We ran r²SCAN on an In atom (bonded to 5 O; 3.77 Å from the defect) at interstitial H (charge +1; as a hydroxyl; nearest metals Ga at 2.5 Å, In at 2.5 Å, Ga at 2.8 Å, Zn at 2.9 Å and In at 2.9 Å) in amorphous mixed oxide of indium, gallium and zinc in the atomic proportions 2:1:3 (remark: not checked against measurements; a learned potential made the glass; without the cell's charged background, about 0.2 eV higher per unit of positive charge; with the core hole its sign may differ) and found that its initial-state In 1s core-level shift (CLS) from the mean In binding energy in the defect-free film is 0.07 eV and its defect-induced initial-state shift in the In 1s binding energy of the same atom is 0.07 eV.